DFT results

Sr₂CoScAsO₃ [P4/nmm, #129] was studied in r²SCAN, where its formation energy equals -2.55 eV/atom. Within r²SCAN, BaNb2V2O11 [R-3m] is found to have a formation energy of -2.89 eV/atom.